DFT results

α-cristobalite SiO2(101) slab bearing 4.9 single silanols (≡Si-OH) per square nanometer of surface, band of the umbrella of CH3 bonded to Si (3 modes per cell) at the reacting site before the step O-SiMe3* + BCl3 → O-BCl2* + SiMe3Cl (earlier: SiMe3(NMe2) binds at O-H and loses NMe2 as HNMe2), supercell cross-section 1.6 nm² / rev-vdW-DF2 (remark: such values missed their lab check in r2SCAN+rVV10) / intensity-weighted mean harmonic frequency: 1243 1/cm
hydroxylated α-Al2O3(0001) with a bridging OH density of 15.3 nm⁻², band of the Ru-C stretch of CH bonded to two C and Ru (mixed with the skeletal bend at CH bonded to two C and Ru; the higher in wavenumber of 2 such; one mode per cell) at the reacting site after the step Ru(chd)(CO)3 → Ru(chd)(CO)2* + CO (chd = 1,3-cyclohexadiene), supercell cross-section 1.4 nm² / r²SCAN+rVV10 (remark: such values missed their lab check in r2SCAN+rVV10; the product may have lower forms; less sure, as it couples to atoms that were held) / harmonic vibrational frequency: 442 1/cm / harmonic frequency with H replaced by D: 409 1/cm
Ru(0001) with a (2×2) O adlayer at quarter-monolayer coverage in hcp hollows, band of the symmetric C-H stretch of CH2 bonded to C and Zn (mixed with the C-H stretch of CH3 bonded to C; one mode per cell) at the reacting site after the step ZnEt2 → ZnEt* + Et*, supercell cross-section 1.0 nm² / r²SCAN+rVV10 (remark: such values missed their lab check in r2SCAN+rVV10; the product may have lower forms) / harmonic vibrational frequency: 3017 1/cm / anharmonic vibrational frequency in the Morse approximation: 2885 1/cm / harmonic frequency with H replaced by D: 2190 1/cm
(001)-oriented silicon (2×1 surface, bare apart from the active site), band of the Si-Cl stretch of Cl bonded to Si (one mode per cell) at the reacting site before the step Cl* + H* → HCl(g) (at the two atoms of one dimer (Si-Cl and Si-H)), supercell cross-section 2.4 nm² / rev-vdW-DF2 / harmonic vibrational frequency: 496 1/cm
a-InGaZnO4 terminated by OH at an areal density of 6.9 nm⁻², band of the Ga-O stretch of O bonded to Al, Ga and In (mixed with the symmetric In-O stretch of O bonded to Al, Ga and In; one mode per cell) at the reacting site after the step O-H* + O-AlMe2* → (O)2AlMe* + CH4 (earlier: AlMe3 monomer binds at O-H and loses Me as CH4), supercell cross-section 1.2 nm² / r²SCAN+rVV10 (remark: such values missed their lab check in r2SCAN+rVV10; one small patch, and a learned potential made the glass; noisy force constants; the product may have lower forms) / harmonic vibrational frequency: 511 1/cm / harmonic frequency with H replaced by D: 496 1/cm
3C-SiC, H_i-H_i associate, 3C polytype, charge 0, Cs symmetry, local vibrational mode: the 5th highest of 5, in a phonon gap / r2SCAN (remark: its lab check passed, but had no case like this) / harmonic frequency: 700 1/cm / harmonic vibrational frequency of the doubly deuterated defect (both H → D): 674 1/cm / harmonic frequency with ¹³C replacing one ¹²C atom 1.08 Å from the defect's H: 688 1/cm
clean Ir(111), band of the W-Cl stretch of Cl bonded to W (one mode per cell) at the reacting site after the step WCl5 → WCl4* + Cl*, supercell cross-section 1.0 nm² / rev-vdW-DF2 (remark: such values missed their lab check in r2SCAN+rVV10; the product may have lower forms) / harmonic vibrational frequency: 357 1/cm
β-Si3N4(0001) (NH2: 6.0 nm⁻², NH: 6.0 nm⁻²), band of the wag of NH2 bonded to Hf and Si (mixed with the Si-N stretch of NH2 bonded to Hf and Si; the 4th highest in wavenumber of 4 such; one mode per cell) at the reacting site after the step N-H* + HfI4 → N-HfI3* + HI, supercell cross-section 1.5 nm² / r²SCAN+rVV10 (remark: such values missed their lab check in r2SCAN+rVV10; the product may have lower forms; less sure, as it couples to atoms that were held) / harmonic vibrational frequency: 786 1/cm